At the rev-vdW-DF2 level, Rh(cyclo[CH2CH2CHCHCH2CHCHCH]) adspecies on the (100) surface of rhodium shows a shortest bond between an Rh atom of the adsorbate and an Rh atom of the surface of 2.55 Å, a minimum bond length from adsorbed-species carbon to surface rhodium of 2.11 Å, a maximum C-C bond length within the adsorbate of 1.54 Å and a longest Rh–C bond in the adsorbed species of 2.17 Å.